DFT results

According to r²SCAN, the recoil ejection of Cl from the surface of initially bare cubic TaN(100), then modified (added Cl: 10.4 per nm²) (T = 0 K, cell area A = 0.77 nm², outward recoil ⊥ surface, outermost Cl bound to 1 surface Ta) has a length of its Cl-Ta bond to the surface (before the kick) of 2.30 Å, a Bader charge of the kicked Cl (before the kick) of -0.54 e and a mean Bader charge of the Ta bonded to it (before the kick) of 2.13 e.